Q: What does HSE06@PBE give for a nanosheet of Ga1 In1 Se2 (R3m, No. 160) (layer count 3)?
A: The calculated bandgap energy is 1.30 eV.